With HSE06 ΔSCF, we obtain for an O atom (bonded to 2 Si at 1.61 to 1.63 Å with an angle of 137°; 4.7 Å from the defect's centre; 5.3 Å into the amorphous SiO2 from the interface at the C face (000-1) of 4H-SiC) at an O vacancy (charge 0; 2.5 Å into the amorphous SiO2 from the interface at the C face (000-1) of 4H-SiC) in a stack of SiO₂/4H-SiC (polar faces) (remark: atoms' shifts narrowly missed their lab check; one small model of the interface) an EB − ⟨EB⟩ for O 1s (average taken inside the amorphous SiO₂ without the defect) of -0.09 eV.
With HSE06 ΔSCF on r²SCAN geometries, we obtain for an O atom (neighbours Zn at 1.96 Å (which has 4 O), Zn at 2.01 Å (5 O), Zn at 2.06 Å (5 O), In at 2.11 Å (4 O); 2.49 Å from the defect) at interstitial H (charge -1; as H on metal; nearest metals Zn at 1.7 Å, In at 1.9 Å, Zn at 2.7 Å, Zn at 2.8 Å and Zn at 3.0 Å) in amorphous In-Zn oxide (In:Zn = 1:5) (remark: not checked against measurements; a learned potential made the glass; usually not the lowest form at this charge; includes a lasting rearrangement of the glass; without the cell's charged background, about 0.2 eV higher per unit of positive charge) an O 1s chemical shift in binding energy, referenced to the average of all O sites in the defect-free film of -0.47 eV.
With PBEsol ΔSCF on HSE06 geometries, we obtain for an O atom (bonded to 2 Al at 1.76 to 1.86 Å and 1 Ga at 2.12 Å; 2.5 Å from the defect's centre; 1.2 Å into the amorphous Al2O3 from the interface) at interstitial H (charge -1; 1.1 Å into the amorphous Al2O3 from the interface) in a stack of amorphous Al2O3 on β-Ga2O3(-201) (remark: atoms' shifts narrowly missed their lab check; one small model of the interface; the glass has partly ordered; includes this model's interface dipole) a core-level O 1s binding-energy shift relative to the mean line inside the β-Ga₂O₃ without the defect of -0.59 eV, an initial-state part of the O 1s shift (relative to the mean line inside the β-Ga2O3 without the defect) of -1.11 eV and a final-state (screening) part of the O 1s shift (relative to the mean line inside the β-Ga2O3 without the defect) of 0.52 eV.
Calculations on an O atom (bonded to 2 Si at 1.62 Å with an angle of 148°; 2.4 Å from the defect's centre; 5.5 Å into the amorphous SiO2 from the other interface) at an O vacancy (charge 0; 4.5 Å into the amorphous SiO2 from the interface) in a stack of SiO2 on Si0.5Ge0.5(001) strained to Si with r²SCAN ΔSCF on HSE06 geometries (remark: atoms' shifts narrowly missed their lab check; one small model of the interface; the alloy is an ordered stand-in) yield an O 1s chemical shift relative to the same atom in the absence of the defect of -0.11 eV.